| formula | system | functional | H − H(P41212) [meV/atom] |
|---|---|---|---|
| stishovite (silicon(IV) oxide) | external pressure of 4 GPa | vdW-DF | 41.41 |